First-principles data

| Compound | Space group | Functional | Result |
|---|---|---|---|
| Ca2RhPdN | P4/mmm, No. 123 | r2SCAN meta-GGA | interband ε2 (0.5 eV) 45; interband ε2 (0.75 eV) 45; interband ε2 (1 eV) 32; interband ε2 (1.25 eV) 21; interband ε2 (1.5 eV) 15; interband ε2 (2 eV) 12 |
| Ca2Pt4Ga3As | P-4m2, No. 115 | r2SCAN meta-GGA | width of hyperbolic range 0.00 eV; mean interband ε2 from 800 to 2500 nm 51 |